Calculated properties

We ran DFT (r2SCAN) on Mg3Au2Zn (P4/mmm) and found that its shear modulus G is 31.8 GPa, its Young's modulus E is 84.0 GPa, its Poisson ratio is 0.32, its mass per unit volume is 8.44 g/cm^3, its bulk modulus of elasticity is 78.2 GPa and its universal anisotropy index A^U is 3.2.
We ran DFT (r2SCAN) on Cu₄Ca₂SbAs₃ (P4̄m2, tetragonal) (remark: metallic, and in good metals electrons carry most of the heat) and found that its B/G is 2.45, its P-wave velocity V_P is 4.59 km s⁻¹, its transverse elastic wave velocity v_t is 2.36 km s⁻¹, its average elastic wave velocity v_m is 2.64 km s⁻¹, its T_D is 297 K and its κ_min is 0.74 W m⁻¹ K⁻¹.
We ran DFT (r2SCAN) on Pd2NiAl (Fmmm) and found that its magnetic moment is 0.00 μB/atom.
We ran DFT (r2SCAN) on Cu₂IrCa₂ (C2/c, monoclinic) and found that its Ca-site V_zz is -1.74 ×10²¹ V/m², its electric field gradient asymmetry η at the calcium nucleus is 0.67, its absolute value of the nuclear quadrupole coupling constant of calcium is 1.72 MHz, its highest nuclear quadrupole resonance frequency of calcium is 0.351 MHz, its Cu-site V_zz is 6.06 ×10²¹ V/m² and its electric field gradient asymmetry η at the copper nucleus is 0.30.
When Cs2Pb2TeS2 (C2/m) is calculated with r2SCAN shifted to the HSE06 gap+SOC, the long-wavelength refractive index is 2.59, the high-frequency dielectric constant ε_∞ is 6.68, the long-wavelength refractive-index anisotropy is 0.857, the birefringence at 589 nm is 0.120, the direct absorption onset at α = 1 μm⁻¹ is 1.39 eV and the theoretical onset energy in excess of the band gap E_g is 0.21 eV.
When Pd₆ThY (P4/mmm, tetragonal) is calculated with DFT (r2SCAN), the density of states at the Fermi energy including spin-orbit interaction is 0.15 per eV per atom.
When SrLaPt2Ge4 (Amm2) is calculated with DFT (r2SCAN), the bulk resistivity times mean free path along the axis where the product is largest is 50.4 ×10⁻¹⁶ Ω m².
We ran hybrid DFT (HSE06) on SrAsSe₃ (P2₁/c, monoclinic) and found that its theoretical smallest direct band-gap energy E_g,dir is 2.50 eV and its theoretical band gap in the presence of spin-orbit coupling is 2.36 eV.
When Sn₄Cu₄Sc₃ (Immm, orthorhombic) is calculated with DFT (r2SCAN), the interband part of Im ε(ω) at a photon energy of 0.5 eV is 40, the interband part of Im ε(ω) at a photon energy of 0.75 eV is 23, the interband part of Im ε(ω) at a photon energy of 1 eV is 19, the interband part of Im ε(ω) at a photon energy of 1.25 eV is 21, the interband part of Im ε(ω) at a photon energy of 1.5 eV is 23 and the interband part of Im ε(ω) at a photon energy of 2 eV is 23.
When Sc2ZrGaN (P4/mmm) is calculated with DFT (r2SCAN), the real permittivity ε′ at 633 nm is 18 and the absorptive part ε_2 of the complex permittivity for 633 nm light is 29.
We ran r2SCAN+rVV10 on Ba3YTe4 (Cmmm) and found that its free-carrier plasma frequency is 2.87 eV, its v_F,rms is 6.40 ×10⁵ m/s, its figure of merit ρ_0λ is 38.7 ×10⁻¹⁶ Ω m², its ħω_p,min is 2.74 eV, its ħω_p (max) is 3.01 eV and its ρ × λ (best axis) is 35.8 ×10⁻¹⁶ Ω m².
We ran r2SCAN+U on CeYb(PO4)2 (C2) and found that its occupation n_4f per Yb atom is 13.1, its normalized first moment of the occupied Yb 4f projected density of states about E_F is -1.79 eV, its occupation n_3p per P atom is 1.0, its normalized first moment of the occupied P 3p projected density of states about E_F is -6.74 eV, its occupation n_2p per O atom is 4.9 and its normalized first moment of the occupied O 2p projected density of states about E_F is -4.40 eV.